DFT results

formula	space group	case	method	result
MoN	#194	hafnium at the molybdenum position (site 1 of 2), substitution level 1/36	BLYP	N(E) within ~0.4 eV of EF 0.427 states/eV per atom
CaAuBiSe3(010) surface	#11	film 8.1 angstroms in thickness	GGA-PBEsol	computed smallest direct gap 1.200 eV